Calculated properties

crystal; space group; method; result
C18H32MnN2O8P2; P-1; r2SCAN+rVV10; calculated least direct gap 0.83 eV
AgLaSrTeS2; Cmcm, #63; HSE06; "calculated least direct gap 1.85 eV; calculated band gap with spin-orbit coupling 1.78 eV; calculated least direct gap with spin-orbit coupling 1.78 eV"
Mn2SrF6; P-31m, #162; HSE06; calculated least direct gap 4.86 eV
AgSr2Sb; Fm-3m, #225; HSE06; "calculated least direct gap 0.39 eV; calculated band gap with spin-orbit coupling 0.27 eV; calculated least direct gap with spin-orbit coupling 0.38 eV"
AlMnSr2S5; P1, #1; HSE06; calculated least direct gap 1.31 eV
Ac2GeAt2; R-3m, #166; HSE06; "calculated least direct gap 0.85 eV; calculated band gap with spin-orbit coupling 0.66 eV; calculated least direct gap with spin-orbit coupling 0.70 eV"
AlInTeO6; P-31c, #163; r²SCAN; "calculated least direct gap 2.96 eV; calculated band gap with spin-orbit coupling 2.84 eV"
TiF3; C2/c, #15; HSE06; calculated least direct gap 2.72 eV
KRbF3; Imma, #74; HSE06; calculated least direct gap 2.78 eV
Li2SnF6; P-31m; HSE06; "calculated least direct gap 7.85 eV; calculated band gap with spin-orbit coupling 7.84 eV; calculated least direct gap with spin-orbit coupling 7.85 eV"
TaInTl2Cl8; P2/m, #10; HSE06; "calculated least direct gap 1.35 eV; calculated band gap with spin-orbit coupling 1.32 eV; calculated least direct gap with spin-orbit coupling 1.32 eV"
CsTlRuO4; I-4; HSE06; calculated least direct gap 2.30 eV
BiMgSe2I; C2/m; HSE06; "calculated least direct gap 2.37 eV; calculated band gap with spin-orbit coupling 1.78 eV; calculated least direct gap with spin-orbit coupling 1.78 eV"
C14H12O2; P-1, #2; HSE06; "calculated least direct gap 3.59 eV; calculated band gap with spin-orbit coupling 3.57 eV"
C17H15NO2S; P-1; HSE06; "calculated least direct gap 3.76 eV; calculated band gap with spin-orbit coupling 3.70 eV"
ordered PbZr0.5Ti0.5O3; P4mm, #99; GW (G0W0@r2SCAN); "calculated least direct gap 4.16 eV; quasiparticle weight at valence top 0.77; quasiparticle weight at conduction bottom 0.83; calculated band gap with spin-orbit coupling 3.60 eV; calculated least direct gap with spin-orbit coupling 3.86 eV"
Ta3LaSr2O11; Immm, #71; GW (G0W0@r2SCAN); "calculated least direct gap 5.21 eV; quasiparticle weight at valence top 0.76; quasiparticle weight at conduction bottom 0.81; calculated band gap with spin-orbit coupling 5.09 eV; calculated least direct gap with spin-orbit coupling 5.09 eV"
N2H8S2O8; P2_1/c, #14; HSE06; "calculated least direct gap 6.32 eV; calculated band gap with spin-orbit coupling 6.30 eV"
K2B12F12; C2/c; HSE06; "calculated least direct gap 3.98 eV; calculated band gap with spin-orbit coupling 3.96 eV"
Tl3Al7S12; P21; r²SCAN; "calculated least direct gap 3.23 eV; calculated band gap with spin-orbit coupling 2.86 eV"
InTlCs2I4; P2/m, #10; HSE06; "calculated least direct gap 3.29 eV; calculated band gap with spin-orbit coupling 2.99 eV; calculated least direct gap with spin-orbit coupling 3.09 eV"
NiSO4; P2_1/m, #11; HSE06; calculated least direct gap 5.30 eV
KBiZn4O7; P63mc; HSE06; "calculated least direct gap 1.52 eV; calculated band gap with spin-orbit coupling 1.55 eV; calculated least direct gap with spin-orbit coupling 1.55 eV"
AgCeH2Br8; P-1, #2; HSE06; calculated least direct gap 1.16 eV